When the reaction CH3Cl* → CH3* + Cl* on Rh(100) is calculated with harmonic transition-state theory on rev-vdW-DF2 (remark: this method missed its lab check on barriers), the log10 of the forward rate constant in s⁻¹ at 200 °C is 7.0, the log10 of the forward rate constant in s⁻¹ at 300 °C is 8.1, the log10 of the forward rate constant in s⁻¹ at 400 °C is 8.9, the 300 °C reverse rate constant per site at unit coverages, log10(k/s⁻¹) is -4.9 and the base-10 logarithm of the reactive sticking coefficient at 300 °C is -1.6.